Simulation summary

| compound | case | theory | remark | result |
|---|---|---|---|---|
| amorphous SiO2 with 4.1 OH per nm² | reaction [C5H13O2Si]* + Ru(PhEt)(Et-chd) → [C5H13O2Si]Ru(PhEt)* + Et-chd (Ru(PhEt)(Et-chd) = (1-ethyl-1,4-cyclohexadiene)(ethylbenzene)ruthenium) at a full inhibitor layer of trimethoxy(propyl)silane (bound by Si(nPr)(OMe)3 + H* → SiC5H13O2* + CH4O; 2.8 per nm²), 1.45 nm² cell | rev-vdW-DF2//r2SCAN+rVV10 | not checked against measurements; from a constrained structure, not a true saddle; one patch of a glass that a learned potential made; the constraint may raise the top; the slab has a lower form; the true top may be higher | E_TS relative to the separated reactants 2.42 eV |
| clean Ru(0001) | reaction Hf(OtBu)4 → C16H35HfO4* + H* (by C-H scission; Hf(OtBu)4 = tetrakis(tert-butoxo)hafnium) at a full inhibitor layer of pyridine (bound by pyridine → pyridine*; 2.5 per nm²), less one molecule per cell,, in-plane cell area 1.57 nm² | optB88-vdW//r2SCAN+rVV10 | not checked against measurements | E_TS relative to the separated reactants -0.30 eV; energy barrier with respect to the adsorbed state 0.93 eV; ΔE_TS, inhibited minus uninhibited surface, each at its best site 1.42 eV; energy change of reaction from isolated reactants to adsorbed products -1.21 eV |